Relaxed structures from a DFT study of interstitial O near the interface of SiO2 on Si(111)

They can include metastable forms and reference structures, such as a clean host or a free molecule. Learned potentials proposed many of the starting structures, and made any amorphous part.

A periodic cell (H6O86Si182, charge -2), relaxed in r2SCAN:
274
Lattice="11.5491 0 0 0 13.3358 0 -0.2515 0.7446 30.4363" pbc="T T T"
Si 7.595 0.202 0.631
Si 9.534 3.627 0.561
Si 11.428 0.284 0.68
Si 1.95 3.455 0.722
Si 0.027 6.904 0.728
Si 3.754 6.935 0.731
Si 1.843 10.278 0.708
Si 5.598 10.341 0.685
Si 9.578 10.264 0.653
Si 3.772 0.393 0.765
Si 5.664 3.603 0.805
Si 7.611 6.856 0.838
Si 7.581 9.172 1.338
Si 7.635 2.463 1.384
Si 11.452 2.51 1.43
Si 1.839 12.524 1.424
Si 1.893 5.72 1.478
Si 9.604 5.811 1.48
Si 11.48 9.141 1.478
Si 3.744 9.157 1.512
Si 5.662 12.528 1.504
Si 9.528 12.475 1.462
Si 5.654 5.82 1.574
Si 3.809 2.502 1.74
Si 7.605 9.162 3.745
Si 7.632 2.472 3.779
Si 11.461 2.495 3.812
Si 1.863 5.775 3.842
Si 9.575 5.806 3.836
Si 11.464 9.145 3.83
Si 1.836 12.501 3.802
Si 9.533 12.482 3.82
Si 5.673 5.825 3.904
Si 3.761 9.155 3.859
Si 5.677 12.502 3.857
Si 3.78 2.489 4.031
Si 9.542 1.37 4.607
Si 7.626 4.699 4.592
Si 11.48 4.696 4.645
Si 1.836 8.017 4.607
Si 9.521 8.044 4.592
Si 5.699 8.062 4.629
Si 3.746 11.386 4.633
Si 7.607 11.365 4.601
Si 11.463 11.376 4.602
Si 1.813 1.365 4.657
Si 5.729 1.369 4.676
Si 3.768 4.721 4.72
Si 1.821 1.361 7.017
Si 5.713 1.363 7.021
Si 9.538 1.37 6.973
Si 3.767 4.713 7.044
Si 7.621 4.708 6.952
Si 11.475 4.705 6.994
Si 1.839 8.03 6.964
Si 9.529 8.042 6.966
Si 5.696 8.057 6.988
Si 3.754 11.381 6.995
Si 7.614 11.364 6.967
Si 11.457 11.374 6.962
Si 9.533 3.599 7.744
Si 7.627 0.241 7.784
Si 11.442 0.246 7.791
Si 3.764 0.264 7.798
Si 1.839 3.59 7.794
Si 5.708 3.596 7.77
Si 3.765 6.942 7.778
Si 7.609 6.928 7.772
Si 11.461 6.934 7.761
Si 1.821 10.251 7.753
Si 5.686 10.275 7.782
Si 9.538 10.261 7.769
Si 1.844 3.592 10.14
Si 5.713 3.59 10.116
Si 9.528 3.599 10.087
Si -0.078 6.934 10.124
Si 3.767 6.935 10.126
Si 7.607 6.932 10.141
Si 1.815 10.245 10.11
Si 5.688 10.276 10.144
Si 9.541 10.267 10.139
Si 7.617 13.574 10.139
Si 11.44 13.581 10.149
Si 3.764 0.261 10.168
Si 3.786 2.507 10.922
Si 7.629 2.466 10.896
Si 11.439 2.492 10.867
Si 1.846 5.816 10.922
Si 5.675 5.802 10.918
Si 9.544 5.821 10.888
Si 3.747 9.155 10.89
Si 7.616 9.163 10.928
Si 1.822 12.457 10.907
Si 11.446 9.141 10.956
Si 5.691 12.485 10.971
Si 9.518 12.476 10.979
Si 7.653 2.444 13.244
Si 11.43 2.481 13.196
Si 9.559 5.823 13.238
Si 3.736 9.165 13.233
Si 3.812 2.511 13.275
Si 1.853 5.81 13.287
Si 5.669 5.793 13.277
Si 11.435 9.139 13.338
Si 7.619 9.178 13.294
Si 1.821 12.445 13.256
Si 5.682 12.484 13.348
Si 9.496 12.502 13.352
Si 1.835 1.383 13.835
Si 7.64 4.68 13.937
Si 5.668 8.044 13.947
Si -0.081 4.687 14.023
Si 5.722 1.392 14.098
Si 9.565 1.397 14.149
Si 1.847 8.03 14.069
Si 9.492 8.009 14.125
Si 3.742 11.355 14.093
Si 11.415 11.376 14.097
Si 3.747 4.715 14.182
Si 7.587 11.366 14.21
Si 1.821 1.323 16.113
Si 7.666 4.639 16.252
Si 5.63 8.058 16.26
Si 5.534 1.382 16.437
Si -0.081 4.686 16.376
Si 1.844 8.048 16.43
Si 3.704 11.445 16.443
Si 9.341 1.298 16.511
Si 9.443 7.946 16.52
Si 11.363 11.396 16.464
Si 3.725 4.713 16.622
Si 7.53 11.298 16.624
Si 1.761 3.431 17.13
Si 5.753 3.621 17.137
Si 7.404 6.792 17.113
Si 1.758 10.295 17.131
Si -0.093 13.698 17.053
Si 9.573 3.569 17.204
Si -0.085 6.908 17.157
Si 3.591 13.662 17.199
Si 3.816 7.019 17.29
Si 5.525 10.184 17.282
Si 9.49 10.161 17.299
Si 7.092 13.412 17.58
O 0.394 0.527 18.657
O 1.497 3.013 18.733
O 6.91 6.488 18.69
O 5.983 12.634 18.662
O 7.963 0.771 18.833
O 6.097 3.889 18.75
O 1.632 10.26 18.777
H 5.139 13.098 18.813
O 9.718 3.821 18.86
O 4.146 7.37 18.902
O 5.248 9.784 18.888
O 9.585 9.912 18.953
Si 1.194 1.632 19.526
Si 0.181 6.756 19.478
Si 6.56 5.182 19.607
H 1.268 5.797 19.795
Si 4.564 8.656 19.836
O 10.321 6.145 20.099
O 0.611 8.205 20.139
O 8.135 11.742 20.082
O 2.557 1.086 20.233
Si 9.514 4.723 20.191
Si 1.64 9.473 20.175
Si 8.173 13.346 20.224
O 7.924 4.897 20.423
Si 8.98 10.411 20.362
O 3.168 9.088 20.534
O 5.33 5.413 20.657
O 9.624 13.79 20.716
O 0.244 1.914 20.818
O 5.583 8.451 21.121
O 8.03 9.307 21.068
O 1.202 10.523 21.321
O 10.148 10.729 21.418
O 7.166 13.777 21.38
O 4.767 1.425 21.54
O 10.015 3.993 21.536
Si 10.844 0.884 21.62
Si 3.167 1.481 21.662
Si 6.734 9.174 22.022
Si -0.026 11.249 22.048
O 0.078 12.859 21.998
O 2.734 2.979 22.128
Si 5.245 5.539 22.257
Si 6.027 0.881 22.37
O 1.482 6.763 22.582
O 6.277 10.624 22.592
O 6.704 6.09 22.667
O 4.026 6.493 22.776
O 2.665 13.805 22.841
O 10.359 1.762 22.909
Si 10.524 3.384 22.922
H 0.61 6.987 22.913
O 5.164 4.119 23.033
O 0.499 3.777 23.198
O 5.558 12.997 23.3
O 6.625 2.001 23.365
O 7.133 8.422 23.435
Si 2.034 3.462 23.508
Si 2.645 6.345 23.628
O -0.011 10.819 23.599
Si 6.028 11.577 23.863
Si 7.059 6.91 23.993
Si 6.015 3.279 24.109
O 2.634 4.811 24.121
O 9.745 4.029 24.175
Si 2.261 0.726 24.39
O 2.252 2.321 24.637
O 8.445 6.34 24.642
O 0.766 13.563 24.688
O 7.242 4.056 24.795
O 4.821 11.07 24.808
O 7.331 11.752 24.834
H 9.865 13.041 24.87
O 5.822 6.635 25.037
O 2.411 7.161 25.023
Si 0.722 10.582 24.998
O 2.3 10.896 24.97
Si 8.656 4.771 25.069
O 5.019 2.857 25.317
O 0.593 9.021 25.335
O 3.311 13.283 25.351
Si 3.549 11.696 25.582
Si 11.109 13.047 25.633
Si 1.496 7.934 26.103
O 0.019 11.547 26.094
Si 7.547 11.983 26.423
O 9.069 4.669 26.633
Si 5.746 6.268 26.616
O 7.545 13.552 26.813
Si 5.078 3.246 26.884
O 8.944 11.29 26.873
O 10.926 13.989 26.925
O 5.784 4.702 27.004
O 0.371 7.117 26.969
O 7.061 7.004 27.155
O 2.486 8.603 27.2
O 3.77 11.476 27.177
O 4.385 6.815 27.262
O 6.376 11.28 27.259
O 3.621 3.302 27.557
O 5.909 2.117 27.678
O 8.473 2.423 27.829
O 10.924 3.165 27.804
O 10.639 9.369 27.787
Si 7.297 1.349 27.94
O 1.551 1.767 27.91
Si 9.409 3.723 27.9
Si -0.05 1.665 28.029
Si 3.784 8.095 28.021
O 4.91 9.246 28.021
Si 5.026 10.856 27.995
O 9.487 7.047 28.094
Si 10.926 7.783 28.072
Si 9.315 10.27 28.07
O 8.076 9.23 28.228
Si 7.985 7.618 28.288
Si 2.683 2.628 28.676
O 9.214 4.454 29.335
O 7.284 0.719 29.426
O 9.466 11.109 29.439
O 11.067 1.076 29.47
O 0.03 7.617 29.531
O 3.4 7.686 29.522
O 5.07 11.373 29.514
O 3.513 1.573 29.596
O 1.986 3.812 29.56
O 7.282 7.22 29.67
H 1.607 10.976 29.651
H 5.249 4.366 29.759

A periodic cell (H6O86Si182, charge -2), relaxed in r2SCAN:
274
Lattice="11.5491 0 0 0 13.3358 0 -0.2515 0.7446 30.4363" pbc="T T T"
Si 9.578 3.678 0.541
Si 7.597 0.228 0.708
Si 11.427 0.305 0.679
Si 1.949 3.472 0.745
Si 0.029 6.926 0.718
Si 3.762 6.975 0.722
Si 1.848 10.295 0.717
Si 9.581 10.279 0.661
Si 5.585 10.359 0.666
Si 3.767 0.408 0.785
Si 5.675 3.617 0.802
Si 7.631 6.877 0.807
Si 7.577 9.189 1.321
Si 7.665 2.506 1.373
Si 11.457 2.526 1.447
Si 1.835 12.539 1.432
Si 1.902 5.746 1.463
Si 5.668 5.842 1.546
Si 9.614 5.841 1.491
Si 3.747 9.181 1.534
Si 11.486 9.158 1.482
Si 5.654 12.537 1.522
Si 9.54 12.488 1.484
Si 3.821 2.522 1.746
Si 7.61 9.168 3.731
Si 7.651 2.492 3.769
Si 11.469 2.501 3.82
Si 1.875 5.786 3.831
Si 9.586 5.818 3.84
Si 11.474 9.15 3.833
Si 1.84 12.507 3.807
Si 9.547 12.486 3.834
Si 5.688 5.833 3.884
Si 3.769 9.165 3.872
Si 5.678 12.502 3.868
Si 3.792 2.497 4.034
Si 9.55 1.377 4.61
Si 7.639 4.71 4.596
Si 11.491 4.705 4.641
Si 1.845 8.021 4.611
Si 5.71 8.065 4.623
Si 9.528 8.055 4.59
Si 3.748 11.391 4.646
Si 7.614 11.367 4.598
Si 11.474 11.378 4.614
Si 1.824 1.371 4.658
Si 5.746 1.377 4.665
Si 3.781 4.731 4.712
Si 1.832 1.357 7.014
Si 5.729 1.361 7.01
Si 9.55 1.368 6.971
Si 3.781 4.714 7.04
Si 7.638 4.707 6.956
Si 11.486 4.703 6.99
Si 1.851 8.025 6.964
Si 5.711 8.05 6.98
Si 9.541 8.041 6.963
Si 3.763 11.376 7.002
Si 7.627 11.356 6.962
Si 11.471 11.368 6.97
Si 7.64 0.234 7.773
Si 11.453 0.242 7.789
Si 3.778 0.262 7.791
Si 1.848 3.587 7.786
Si 5.723 3.592 7.763
Si 9.551 3.592 7.753
Si 3.78 6.94 7.776
Si 7.623 6.925 7.773
Si 11.472 6.931 7.76
Si 1.833 10.243 7.761
Si 5.699 10.266 7.774
Si 9.549 10.257 7.77
Si 1.852 3.581 10.131
Si 5.73 3.581 10.105
Si 9.553 3.59 10.102
Si -0.062 6.924 10.12
Si 3.781 6.919 10.122
Si 7.623 6.92 10.139
Si 1.828 10.226 10.115
Si 5.703 10.252 10.131
Si 9.554 10.25 10.136
Si 7.633 13.558 10.124
Si 11.449 13.566 10.146
Si 3.777 0.251 10.157
Si 7.646 2.447 10.883
Si -0.088 2.467 10.889
Si 3.798 2.5 10.895
Si 1.861 5.802 10.918
Si 5.69 5.789 10.915
Si 9.562 5.816 10.891
Si 3.765 9.139 10.891
Si 7.632 9.148 10.929
Si 1.834 12.444 10.893
Si 5.705 12.465 10.94
Si 11.457 9.127 10.96
Si 9.528 12.457 10.975
Si 7.662 2.434 13.228
Si -0.082 2.461 13.231
Si 3.813 2.524 13.241
Si 9.579 5.816 13.238
Si 3.762 9.123 13.23
Si 1.827 12.416 13.239
Si 1.877 5.793 13.28
Si 5.683 5.77 13.272
Si -0.102 9.106 13.339
Si 7.634 9.141 13.291
Si 5.703 12.453 13.304
Si 9.502 12.45 13.351
Si 1.885 1.344 13.848
Si 7.662 4.667 13.925
Si 5.712 1.372 14.011
Si -0.06 4.679 14.023
Si 5.694 8.011 13.965
Si 3.76 11.328 14.036
Si 9.571 1.357 14.113
Si 1.862 8.008 14.07
Si 11.43 11.341 14.1
Si 3.765 4.705 14.204
Si 9.504 7.992 14.16
Si 7.582 11.325 14.212
Si 1.927 1.311 16.133
Si 7.688 4.618 16.231
Si 5.71 1.373 16.347
Si 5.671 7.986 16.275
Si -0.031 4.684 16.368
Si 1.891 7.986 16.419
Si 3.736 11.29 16.379
Si 9.599 1.365 16.5
Si 11.375 11.312 16.465
Si 9.46 7.915 16.562
Si 7.517 11.282 16.633
Si 3.765 4.73 16.652
Si 3.799 13.535 17.017
Si 1.81 3.428 17.141
Si 5.788 3.6 17.133
Si 1.772 10.215 17.128
Si 0.063 13.582 17.062
Si 9.605 3.633 17.226
Si 7.429 6.738 17.16
Si -0.046 6.896 17.168
Si 7.599 13.6 17.158
Si 5.526 10.076 17.316
Si 3.852 7.046 17.421
Si 9.468 10.141 17.354
H 3.763 13.586 18.496
O 0.532 13.777 18.639
O 1.48 2.99 18.715
O 6.167 3.791 18.726
O 6.919 6.353 18.685
O 7.42 0.532 18.769
O 1.696 10.222 18.752
O 9.719 3.845 18.864
O 4.126 7.427 18.948
O 5.177 9.76 18.855
O 9.528 9.979 18.987
Si 1.184 1.623 19.54
Si 0.11 6.793 19.508
Si 6.534 5.093 19.655
H 1.145 5.818 19.92
O 10.184 6.232 19.991
O 0.467 8.27 20.099
O 7.958 11.7 20.095
Si 8.025 13.295 20.146
O 2.553 1.103 20.215
Si 9.493 4.77 20.197
Si 4.655 8.808 20.189
Si 1.606 9.453 20.179
O 9.552 13.797 20.293
Si 8.81 10.353 20.418
O 7.907 4.807 20.465
O 3.032 8.907 20.584
O 0.138 1.882 20.735
O 5.267 5.132 20.663
O 5.739 7.836 20.986
O 7.873 9.201 20.964
O 1.069 10.594 21.196
O 5.157 10.012 21.321
O 7.233 0.594 21.367
Si 10.624 0.868 21.422
O 4.765 1.418 21.523
O 10.173 4.136 21.503
O 9.992 10.686 21.467
Si 3.169 1.475 21.654
Si 6.476 9.197 21.917
O -0.18 12.869 21.926
Si -0.156 11.247 21.995
O 2.664 2.962 22.085
Si 5.17 5.436 22.247
Si 6.02 0.853 22.363
O 9.977 1.756 22.626
O 1.371 6.866 22.629
O 6.65 5.862 22.713
O 3.929 6.379 22.735
O 2.639 13.772 22.788
Si 10.406 3.317 22.863
O 6.961 10.609 22.852
H 0.646 7.36 23.018
O 5.021 4.042 23.11
O 5.591 12.872 23.144
O 0.388 3.337 23.301
O 6.526 1.937 23.442
O 6.793 8.317 23.367
Si 1.969 3.368 23.499
O 0.038 10.845 23.545
Si 2.559 6.333 23.597
Si 6.912 6.854 23.944
Si 6.234 11.568 23.854
O 9.641 4.025 24.086
O 2.369 4.803 24.054
Si 5.937 3.24 24.161
Si 2.33 0.692 24.361
O 2.411 2.283 24.619
O 8.33 6.33 24.622
O 0.815 13.602 24.687
O 7.189 3.991 24.842
O 4.98 11.025 24.766
H 9.932 13.027 24.849
Si 0.812 10.581 24.918
O 2.398 10.86 24.867
O 7.353 12.074 24.946
Si 8.582 4.769 25.028
O 2.448 7.124 25.028
O 5.727 6.52 25.056
O 0.66 9.019 25.265
O 3.404 13.227 25.263
O 4.995 2.84 25.42
Si 3.673 11.638 25.473
Si 11.173 13.025 25.614
O 0.127 11.531 26.042
Si 1.55 7.949 26.077
Si 7.605 12.127 26.512
O 9.069 4.662 26.587
Si 5.734 6.245 26.638
O 8.995 11.369 26.903
O 10.964 13.928 26.938
Si 5.078 3.257 26.965
O 0.419 7.166 26.97
O 7.683 13.674 26.963
O 5.811 4.697 27.106
O 7.043 7.034 27.134
O 3.833 11.447 27.09
O 2.545 8.639 27.16
O 4.398 6.8 27.341
O 6.447 11.404 27.367
O 3.612 3.351 27.625
O 10.891 3.132 27.746
O 5.866 2.114 27.788
O 10.67 9.414 27.784
O 1.543 1.782 27.922
Si 9.422 3.791 27.898
Si -0.058 1.652 28.013
O 9.501 7.091 28.005
Si 10.942 7.822 28.04
Si 3.829 8.14 28.005
O 4.988 9.264 27.985
Si 5.065 10.882 27.968
Si 7.29 1.428 28.066
O 8.391 2.58 28.06
Si 9.34 10.308 28.062
Si 8 7.653 28.232
O 8.098 9.267 28.199
Si 2.661 2.644 28.698
O 9.37 4.585 29.327
O 7.264 0.73 29.521
O 11.057 1.102 29.476
O -0.001 7.634 29.525
O 3.404 7.809 29.524
O 9.486 11.115 29.459
O 4.995 11.364 29.511
O 3.485 1.583 29.623
O 1.946 3.815 29.59
O 7.347 7.245 29.644
H 1.619 10.988 29.662
H 5.251 4.369 29.759

A periodic cell (H6O86Si182, charge -1, net moment 1 μB), relaxed in r2SCAN:
274
Lattice="11.5491 0 0 0 13.3358 0 -0.2515 0.7446 30.4363" pbc="T T T"
Si 7.603 0.206 0.63
Si 9.535 3.626 0.556
Si 11.436 0.285 0.668
Si 1.953 3.46 0.725
Si 0.029 6.906 0.737
Si 3.755 6.931 0.731
Si 1.843 10.279 0.707
Si 5.597 10.344 0.681
Si 9.583 10.268 0.659
Si 3.778 0.398 0.766
Si 5.664 3.605 0.808
Si 7.606 6.856 0.838
Si 7.582 9.174 1.332
Si 7.636 2.465 1.385
Si 11.454 2.509 1.423
Si 1.844 12.526 1.419
Si 1.893 5.722 1.485
Si 9.602 5.811 1.475
Si 11.482 9.144 1.485
Si 3.744 9.156 1.506
Si 5.666 12.531 1.5
Si 9.535 12.481 1.46
Si 5.653 5.819 1.582
Si 3.81 2.505 1.745
Si 7.602 9.164 3.74
Si 7.629 2.475 3.779
Si 11.458 2.496 3.807
Si 1.861 5.777 3.848
Si 9.571 5.807 3.833
Si 11.462 9.147 3.835
Si 1.834 12.503 3.799
Si 9.533 12.486 3.818
Si 5.67 5.825 3.911
Si 3.759 9.156 3.855
Si 5.677 12.504 3.854
Si 3.777 2.491 4.036
Si 9.538 1.373 4.606
Si 7.624 4.701 4.596
Si 11.473 4.697 4.643
Si 1.834 8.02 4.609
Si 9.517 8.046 4.59
Si 5.696 8.065 4.627
Si 3.744 11.387 4.628
Si 7.605 11.368 4.598
Si 11.461 11.379 4.603
Si 1.809 1.366 4.656
Si 5.727 1.37 4.675
Si 3.764 4.722 4.728
Si 1.813 1.363 7.016
Si 5.708 1.364 7.02
Si 9.531 1.371 6.971
Si 7.616 4.71 6.957
Si 11.465 4.704 6.994
Si 1.833 8.031 6.965
Si 9.523 8.045 6.964
Si 5.691 8.06 6.987
Si 3.749 11.382 6.991
Si 7.61 11.366 6.965
Si 11.452 11.377 6.964
Si 3.761 4.716 7.053
Si 9.527 3.598 7.749
Si 7.62 0.242 7.783
Si 11.434 0.248 7.791
Si 3.757 0.266 7.795
Si 1.828 3.591 7.795
Si 5.703 3.597 7.773
Si 3.76 6.947 7.78
Si 7.603 6.932 7.773
Si 11.453 6.936 7.758
Si 1.815 10.254 7.753
Si 5.68 10.278 7.78
Si 9.531 10.264 7.77
Si 11.425 0.248 10.15
Si 1.826 3.593 10.142
Si 5.706 3.593 10.118
Si 9.519 3.603 10.095
Si 3.756 6.936 10.128
Si 7.598 6.938 10.142
Si 11.46 6.938 10.121
Si 1.805 10.248 10.109
Si 5.678 10.277 10.142
Si 9.53 10.271 10.14
Si 7.607 13.577 10.139
Si 3.754 0.264 10.165
Si 3.773 2.512 10.911
Si 7.62 2.465 10.903
Si 11.424 2.49 10.88
Si 1.833 5.82 10.919
Si 5.666 5.807 10.917
Si 9.535 5.827 10.889
Si 3.737 9.16 10.891
Si 7.605 9.169 10.932
Si 1.81 12.461 10.899
Si 11.436 9.145 10.954
Si 5.68 12.487 10.967
Si 9.504 12.478 10.982
Si 11.403 2.485 13.214
Si 9.548 5.829 13.237
Si 3.726 9.16 13.233
Si 1.797 12.448 13.248
Si 7.649 2.45 13.252
Si 3.79 2.528 13.263
Si 1.837 5.816 13.282
Si 5.66 5.797 13.275
Si 11.422 9.14 13.336
Si 7.606 9.183 13.298
Si 5.671 12.485 13.343
Si 9.477 12.504 13.358
Si 1.823 1.386 13.823
Si 7.63 4.688 13.943
Si -0.093 4.694 14.029
Si 5.659 8.046 13.953
Si 5.7 1.402 14.063
Si 1.832 8.033 14.071
Si 9.479 8.013 14.127
Si 3.722 11.359 14.069
Si 11.397 11.377 14.096
Si 9.543 1.388 14.184
Si 3.733 4.727 14.176
Si 7.569 11.37 14.224
Si 1.756 1.361 16.102
Si 7.671 4.653 16.258
Si 5.624 8.04 16.265
Si 5.6 1.438 16.41
Si -0.099 4.693 16.38
Si 1.827 8.037 16.433
Si 3.689 11.362 16.427
Si 9.433 7.954 16.518
Si 11.345 11.396 16.46
Si 9.326 1.29 16.562
Si 3.711 4.728 16.613
Si 7.51 11.305 16.645
Si 3.633 13.639 16.917
Si 1.751 3.457 17.141
Si 5.746 3.667 17.139
Si 7.405 6.798 17.132
Si 1.719 10.275 17.139
Si -0.106 13.686 17.08
Si 9.564 3.568 17.222
Si -0.103 6.911 17.169
Si 3.802 7.024 17.301
Si 5.525 10.153 17.294
Si 9.477 10.165 17.305
Si 7.059 13.421 17.603
O 5.823 12.649 18.554
O 0.448 0.515 18.66
O 1.509 3.015 18.738
O 6.909 6.493 18.706
O 6.076 3.904 18.753
O 1.613 10.262 18.782
O 7.777 0.82 18.922
O 9.718 3.827 18.869
O 4.13 7.369 18.911
O 5.234 9.778 18.897
O 9.593 9.905 18.951
H 5.358 13.209 19.188
Si 1.231 1.63 19.532
Si 0.16 6.757 19.491
Si 6.55 5.189 19.623
H 1.24 5.79 19.805
Si 4.547 8.653 19.851
O 8.171 11.773 20.02
O 10.292 6.16 20.099
O 0.596 8.206 20.144
O 2.637 1.084 20.161
Si 9.505 4.728 20.201
Si 1.621 9.474 20.184
Si 8.97 10.417 20.349
Si 8.193 13.367 20.25
O 7.913 4.882 20.431
O 3.15 9.094 20.536
O 9.663 0.529 20.613
O 5.32 5.421 20.665
O 0.318 1.885 20.846
O 7.988 9.329 21.027
O 5.562 8.45 21.133
O 1.175 10.527 21.32
O 10.116 10.716 21.431
O 4.827 1.334 21.493
O 10.032 4 21.532
O 7.249 13.684 21.496
Si 10.848 0.887 21.608
Si 3.222 1.445 21.623
Si 6.724 9.179 22.021
O 0.026 12.842 22.002
O 2.805 2.946 22.09
Si -0.056 11.232 22.062
Si 5.248 5.549 22.269
Si 6.058 0.844 22.41
O 1.473 6.755 22.587
O 6.275 10.633 22.588
O 6.71 6.105 22.659
O 4.024 6.497 22.786
O 2.679 13.771 22.784
O 10.329 1.761 22.881
Si 10.541 3.379 22.915
H 0.621 7.027 22.932
O 5.181 4.125 23.037
O 0.537 3.708 23.145
O 6.623 2.003 23.367
O 7.152 8.43 23.424
O 5.553 12.989 23.354
Si 2.076 3.426 23.464
Si 2.639 6.33 23.629
O -0.025 10.794 23.607
Si 6.032 11.556 23.885
Si 7.078 6.916 23.988
Si 6.033 3.289 24.116
O 2.641 4.785 24.084
O 9.799 4.049 24.176
Si 2.283 0.69 24.344
O 2.305 2.284 24.589
O 8.469 6.345 24.626
O 0.781 13.547 24.646
O 7.282 4.054 24.772
O 4.827 11.021 24.814
O 7.34 11.727 24.846
H 9.883 13.04 24.868
O 5.846 6.635 25.031
O 2.394 7.124 25.032
Si 0.722 10.562 25.003
O 2.303 10.862 24.955
Si 8.688 4.779 25.061
O 5.043 2.877 25.329
O 0.59 9.001 25.341
O 3.323 13.244 25.307
Si 3.55 11.661 25.572
Si 11.134 13.047 25.619
Si 1.49 7.913 26.113
O 0.039 11.548 26.091
Si 7.551 11.972 26.435
O 9.088 4.675 26.627
Si 5.77 6.279 26.614
O 7.542 13.543 26.814
O 10.969 0.667 26.902
Si 5.105 3.264 26.897
O 8.951 11.287 26.885
O 5.827 4.714 27.007
O 0.365 7.104 26.983
O 7.077 7.035 27.145
O 2.489 8.584 27.2
O 3.766 11.463 27.169
O 4.402 6.814 27.255
O 6.376 11.269 27.265
O 3.649 3.329 27.57
O 5.928 2.128 27.687
O 8.497 2.414 27.801
O 10.941 3.172 27.803
O 10.645 9.365 27.792
Si 7.313 1.35 27.936
O 1.576 1.788 27.904
Si 9.422 3.721 27.892
Si -0.024 1.675 28.019
Si 3.789 8.083 28.023
O 4.905 9.243 28.038
Si 5.021 10.852 27.997
O 9.487 7.047 28.122
Si 10.928 7.78 28.086
Si 9.327 10.272 28.084
Si 7.987 7.626 28.302
O 8.086 9.239 28.264
Si 2.702 2.648 28.678
O 9.212 4.441 29.331
O 7.307 0.727 29.425
O 9.488 11.118 29.448
O 11.089 1.076 29.457
O 0.041 7.622 29.543
O 3.405 7.663 29.522
O 5.062 11.382 29.513
O 3.526 1.589 29.601
O 1.997 3.826 29.564
O 7.264 7.215 29.671
H 1.601 10.975 29.65
H 5.245 4.373 29.763
